Simulation summary

Task: estimate the DFT (PBEsol) result for cubic ZrC (remark: without LO-TO splitting).
Answer: top optical phonon 442 cm-1
When it is measured, the zone-centre TO phonon is 13 THz (zone-centre optical mode, TO and LO not distinguished).